diamond-cubic Ge (No. 227), defect pair of S at a substitutional site and Bi at a substitutional site by HSE06 => transition level ε(-/+) measured from the VBM 0.69 eV, transition level ε(-/+) measured down from the CBM 0.05 eV
CeAg2Ge2(001) surface (No. 139), a half layer of Ag termination above Ge by r2SCAN => out-of-plane displacement of outer silver atoms (positive away from the slab centre) -0.53 Å
ordered Mg0.5Zn0.5Se (No. 160), F-on-Se substitution, 3a site (0, 0, 0.62), most favorable growth conditions for the defect by r²SCAN+rVV10 with HSE06 band edges (remark: further charges may be stable) => defect formation enthalpy with the Fermi energy at midgap 0.97 eV
RbNa2TmF6 (No. 146), Mg-on-Na substitution, 3a site (0, 0, 0.22), most favorable growth conditions for the defect by r²SCAN with HSE06 band edges (remark: further charges may be stable) => defect formation enthalpy with the Fermi energy at midgap -2.44 eV
Na2UTeO7(110) surface (No. 40), O termination above O and O, from the bulk band edges by r2SCAN => electron affinity 4.8 eV
FeCo3(100) surface (No. 123), a half layer of Co termination above FeCo by r2SCAN => out-of-plane displacement of outer cobalt atoms (positive away from the slab centre) -0.25 Å
MnNbO4(100) surface (No. 12), O termination above Nb by r²SCAN+U => out-of-plane displacement of outer oxygen atoms (positive away from the slab centre) 1.01 Å
VO(PO4) (P4/n), Ti on V's site by r²SCAN+rVV10 with HSE06 band edges (remark: further charges may be stable) => zero-phonon transition energy for electron capture by the q = 0 defect 2.17 eV, relaxation energy E_rel (electron capture, initial charge 0) 1.26 eV, average phonon energy ⟨ħω⟩ for electron trapping at a defect of charge 0 68 meV, lower bound on the HR factor for electron capture at charge 0 18.7, classical electron capture barrier for charge state 0 0.16 eV, E_em (radiative e⁻ capture, initial charge 0) 0.91 eV